DFT results

Ag2GeS2Te (010) surface (space group Imm2), 11.9 Å film by HISS → IP 5.84 eV
NbNi4P2 (space group P42/mnm) by DFT (LDA) → density of states within about 0.4 eV of the Fermi energy 0.684 states/eV per atom